[PBEsol + Landauer transport] Al at the Σ11(332)[1-10] STGB in bcc Mo, replacing Mo, 4.3 solute atoms per nm² (remark: the same calculation in r2SCAN missed its lab check on pure metals' clean boundaries; may not be converged): specific resistance added to the clean boundary's = -0.044 fΩ m², specific resistance = 0.841 fΩ m², mean electron reflection probability = 51.2 %, Landauer conductance per area = 0.6084 ×10¹⁵ S/m²
[LAK + Landauer transport] copper at the (21-31) twin interface in hexagonal close-packed ruthenium, replacing Ru, 3.21 solute atoms per nm² (remark: the same calculation in r2SCAN missed its lab check on pure metals' clean boundaries; may not be converged): specific resistance added to the clean boundary's = 0.069 fΩ m², specific resistance = 0.847 fΩ m², mean electron reflection probability = 56.2 %, Landauer conductance per area = 0.6638 ×10¹⁵ S/m²
[PBEsol + Landauer transport] substitutional S on the Al site at the Σ7(321)[-111] symmetric tilt grain boundary in CsCl-type RuAl, with 1.0 solute atoms per square nanometre (remark: the same calculation in r2SCAN missed its lab check on pure metals' clean boundaries; may not be converged): specific resistance added to the clean boundary's = -0.070 fΩ m², specific resistance = 1.00 fΩ m², mean electron reflection probability = 57.8 %, Landauer conductance per area = 0.5773 ×10¹⁵ S/m²
[LAK + Landauer transport] interstitial C at the asymmetric 52.2° grain boundary (3 -4 0)/(2 -11 10) (Σ75) in fcc Cu, site ranked 3 of 70 from the most stable by a learned potential, 1.04 solute atoms per nm² (remark: the same calculation in r2SCAN missed its lab check on pure metals' clean boundaries; may depend on the cell's size; may not be converged): specific resistance added to the clean boundary's = 0.081 fΩ m², specific resistance = 0.282 fΩ m², mean electron reflection probability = 24.8 %, Landauer conductance per area = 0.8773 ×10¹⁵ S/m²
[r2SCAN + Landauer transport] Al solutes at the symmetric Σ11 (113)[1-10] tilt boundary in fcc Rh, replacing Rh, 2.78 solute atoms per nm² (remark: this method missed its lab check on pure metals' clean boundaries; may not be converged): specific resistance added to the clean boundary's = 0.133 fΩ m², specific resistance = 0.327 fΩ m², mean electron reflection probability = 43.6 %, Landauer conductance per area = 1.332 ×10¹⁵ S/m²